Computed values

Calculations on RbTlMnCl$_{4}$ [P2$_{1}$/m] with r²SCAN+U+rVV10 yield an average spin moment m$_{s}$ per Mn site including the moments it induces of 5 μB.
With DFT-r2SCAN, we obtain for BaTi$_{2}$TeO$_{8}$ [C2/m] a size of the Ti NMR quadrupolar coupling C$_{Q}$ of 17.0 MHz, a highest ν$_{NQR}$(Ti) of 3.41 MHz, a V$_{zz}$ at the Te nucleus of -4.59 ×10²¹ V/m² and a Te quadrupolar asymmetry parameter η$_{Q}$ of 0.45.